* SnO2-Ga2O3-ZnO glass (molar ratio 74:10.5:15.5): r2SCAN+rVV10 (remark: a learned potential made the glass) mean Z*_Ga 3.06 e, mean Z*_O -2.07 e, mean Z*_Sn 4.11 e, mean Z*_Zn 2.25 e
* GeO2-SnO2-In2O3-ZnO glass (molar ratio 32.8:30.5:13:23.7): r2SCAN+rVV10 (remark: a learned potential made the glass) mean Z*_Ge 3.48 e, mean Z*_In 3.30 e, mean Z*_O -1.99 e, mean Z*_Sn 4.01 e, mean Z*_Zn 2.22 e